First-principles data

Q: What does HSE06 give for a (10-10)-oriented PdCa₃Ba surface in P6₃/mmc (21.1 Å slab) (remark: doubtful)?
A: The electronic DOS in a window of about ±0.2 eV centered on the Fermi energy is 0.750 states/eV per atom.

Task: estimate the r2SCAN+SOC result for the (110) surface of AuCu2Zn in Pmmm (8.7 Å film).
Answer: electronic DOS in a window of about ±0.2 eV centered on the Fermi energy 0.312 states/eV per atom

Task: estimate the PBEsol result for a (0 1 0)-oriented Co₅Cr surface in Cm (3.7 Å slab) (remark: doubtful).
Answer: electronic DOS in a window of about ±0.2 eV centered on the Fermi energy 1.363 states/eV per atom, spin polarization ratio near the Fermi energy -57.15 % and largest single-site spin moment (m_max) 1.768 μ_B

Task: estimate the r2SCAN+rVV10 result for Ti2In2N in R-3m.
Answer: electronic DOS in a window of about ±0.2 eV centered on the Fermi energy 0.532 states/eV per atom

Task: estimate the TASK result for a (1 1 0)-oriented Cr₈W surface in I4/mmm (12.1 Å slab).
Answer: electronic DOS in a window of about ±0.2 eV centered on the Fermi energy 0.783 states/eV per atom

Q: What does optB88-vdW give for a (100) film of In8Al (about 10 Å thick, with Pb for the outermost In) (remark: doubtful)?
A: The electronic DOS in a window of about ±0.2 eV centered on the Fermi energy is 0.500 states/eV per atom.

Task: estimate the HSE06 result for a (1 1 0)-oriented Pt₂Mo surface in Immm (6.8 Å slab).
Answer: electronic DOS in a window of about ±0.2 eV centered on the Fermi energy 0.559 states/eV per atom

Q: What does HSE06 give for a (1 1 0)-oriented Ni₄CoFe surface in Pmm2 (6.0 Å slab)?
A: The electronic DOS in a window of about ±0.2 eV centered on the Fermi energy is 0.302 states/eV per atom and the largest single-site spin moment (m_max) is 3.330 μ_B.